Calculations on Zr3CN2 [I4/mmm] with PBE (remark: doubtful: it includes the strain energy of another functional's geometry) yield a formation energy of -1.51 eV atom⁻¹.
With LAK, we obtain for AgCuNi4Te8 [#216] (remark: doubtful: it includes the strain energy of another functional's geometry) a formation energy of -0.08 eV atom⁻¹.
With LDA, we obtain for alpha-tin monoxide [#129] (remark: doubtful: it includes the strain energy of another functional's geometry) a formation energy of -1.50 eV atom⁻¹. Measurements on SnO (P4/nmm) find a formation enthalpy of -286 kJ/mol (tetragonal).
Calculations on C5Hf2Ta3 [#139] with PBE yield a formation energy of -0.80 eV atom⁻¹.
Calculations on AlAs2Ga2N [#44] with optB88-vdW (remark: doubtful: it includes the strain energy of another functional's geometry) yield a formation energy of -0.41 eV atom⁻¹.
With PET-MAD-S 1.6 (machine-learned potential), we obtain for AlGa4P8Sc3 [#42] a formation energy of -0.74 eV atom⁻¹.
With PBEsol, we obtain for Ag2AsCd2O8P [#38] a formation energy of -1.30 eV atom⁻¹.
With r²SCAN+D3(BJ), we obtain for Se6TiZr2 [#12] a formation energy of -1.47 eV atom⁻¹.